First-principles data

At the r²SCAN level, hexagonal ZrNi7 (P-6m2) (lattice fixed to that of NbNi7) shows a density of states within about 0.2 eV of the Fermi level of 1.294 states/eV per atom, a spin polarisation near the Fermi level of -69.20 %, a shear modulus (Hill average) of 67.52 GPa, a Young's modulus (Hill average) of 184.6 GPa, an elastic constant C11 of 318.3 GPa and an elastic constant C12 of 195.3 GPa.
According to r²SCAN, orthorhombic Ir2Ni (Pnma) has a density of 18.64 g/cm³, a mean distance to the nearest neighbour of 2.606 Å, a lattice constant a of 5.303 Å, a lattice constant b of 3.762 Å, a lattice constant c of 7.917 Å and a mean distance from the Ir site to its 12 nearest neighbours of 2.653 Å.